Simulation summary

When SiH3Cl adsorbed on amorphous SiO2 with 4.1 OH per nm² (1.45 nm² cell) is calculated with transition-state theory on r2SCAN+rVV10 (remark: not checked against measurements; one patch of a glass that a learned potential made; the slab has a lower form), the Arrhenius activation energy for molecular desorption (250 °C) is 0.43 eV, the log10 of the prefactor of molecular desorption in s⁻¹ at 250 °C is 15.2, the log10 of the rate constant for non-dissociative desorption in s⁻¹ at 150 °C is 10.0, the log10 of the rate constant for non-dissociative desorption in s⁻¹ at 250 °C is 11.0, the log10 of the rate constant for non-dissociative desorption in s⁻¹ at 350 °C is 11.7 and the log10 of the rate constant for non-dissociative desorption in s⁻¹ at 450 °C is 12.1.